Calculated properties

compound & space group & system & functional & remark & electron effective mass [m_e] \\
\hline
monoclinic ordered Hf$_{0.5}$Zr$_{0.5}$S$_2$ & Pc & in the unit cell of HfTiS$_4$ & SCAN & - & 0.57 \\
trigonal Li$_2$AuCl$_3$ & P-3m1 & - & GGA-PBEsol & - & 0.46 \\
trigonal BeZnSeTe & P3m1 & (0001) biaxial strain, ε = -3% & RPBE & doubtful & 0.19 \\
monoclinic In$_3$Al$_2$GaP$_3$As$_3$ & Cm & -2% axial strain in the [001] direction & GGA-PBEsol & - & 0.08 \\
delafossite copper(I) aluminate & R-3m & - & WC & - & 0.64 \\
trigonal ordered Mg$_{0.5}$Cd$_{0.5}$Te & P3m1 & - & optB88-vdW & - & 0.11 \\
monoclinic InGaO$_3$ & Cm & +2.25% [010]/[100] shear strain & GGA-PBE & - & 0.16 \\
orthorhombic Na$_3$AgS$_2$ & Ibam & (001) biaxial strain, ε = -0.5% & GGA-PBEsol & - & 0.39 \\
monoclinic TaVO$_5$ & Pm & - & GGA-PBE & doubtful & 1.21 \\
W4SSe7 & P3m1 & - & PBE+D3(BJ) & - & 0.50 \\
trigonal ordered WSe$_{0.25}$Te$_{1.75}$ & P3m1 & -2% axial strain in the [1-100] direction & rev-vdW-DF2 & doubtful & 0.45 \\
trigonal ordered K$_{0.5}$Na$_{0.5}$Cl & P-3m1 & biaxially strained by +1.5% in the (0001) plane, cell otherwise fixed & LDA & - & 0.40 \\
SnHfO3 & R-3 & +3% biaxial strain in the (0001) plane, other dimensions held & r²SCAN+rVV10 & - & 0.92 \\
monoclinic zinc tungsten oxide & P2/c & biaxially strained by +2% in the (100) plane, cell otherwise fixed & GGA-PBE & - & 1.29 \\
tetragonal LaInV$_2$O$_8$ & I-4m2 & - & r²SCAN & - & 1.87 \\
monoclinic germanium oxide & C2/c & (001) biaxial strain, ε = +0.8% & GGA-PBE & - & 0.48 \\